Q: What does DFT (r2SCAN) give for Ta4AlC3 MAX phase?
A: The interband contribution to ε2 at 3 eV is 18 and the interband contribution to ε2 at 5 eV is 9.8.

Q: What does DFT (r2SCAN) give for CuSO4 (space group C2/c)?
A: The VB1–VB2 splitting in the spin channel of the VBM is 0.30 eV.

Task: estimate the DFT (r2SCAN) result for LaPdAu4 (space group F-43m).
Answer: Re εr at 633 nm wavelength -4.6 and imaginary part of the dielectric function at 633 nm 16

Q: What does r2SCAN+rVV10 give for the 121Sb Mössbauer spectrum of NaSbF4 (space group P21/c)?
A: The δ(Sb) relative to InSb is -5.69 mm/s, the Sb quadrupole interaction eQV_zz is 14.57 mm/s, the Vzz(Sb) is -33.2 ×10²¹ V/m² and the EFG asymmetry (Sb) is 0.33.

Task: estimate the r2SCAN+rVV10 result for HfNbS4 (space group C2/m).
Answer: electron occupation of the 5d subshell per hafnium atom 2.7, electron occupation of the 4d subshell per niobium atom 3.9, electron occupation of the 3p subshell per sulfur atom 4.5 and mean energy of the filled sulfur 3p states measured from the Fermi level -3.64 eV

Q: What does DFT (r2SCAN) give for LiSrP (space group P-6m2)?
A: The electron band mass is 0.94 m₀.

Task: estimate the DFT (r2SCAN) result for Mg2Ge (space group P4/nmm).
Answer: interband contribution to ε2 at 0.5 eV 3.6, interband contribution to ε2 at 0.75 eV 2.2, interband contribution to ε2 at 1 eV 1.5, interband contribution to ε2 at 1.25 eV 2.7, interband contribution to ε2 at 1.5 eV 4.8 and interband contribution to ε2 at 2 eV 23

Task: estimate the r2SCAN+rVV10 result for Pb2SbI (space group R-3m).
Answer: E above hull 0.0 meV per atom, E_coh per atom 2.94 eV/atom, ρ_calc 7.74 g/cc and energy of formation including the spin-orbit interaction -0.268 eV/atom